DFT results

According to r²SCAN, Al on Hf's site next to interstitial H in monoclinic HfO2 in P21/c (charge 0) has a Hf Bader charge (mean of 2 atoms, 3.8 Å from defect centre) of 2.65 e and a Bader partial charge q on one oxygen atom lying 5.8 Å from the defect center of -1.30 e.